Simulation summary

## an O vacancy with added N near the interface of amorphous Al2O3 on bixbyite In2O3(001), 2.4 Å into the bixbyite In2O3 from interface 1
HSE06 results
remark: one site in one model; this method missed its lab check
isotropic hyperfine coupling constant A_iso of the 14N nucleus with the most spin density, charge state 0: 23.9 MHz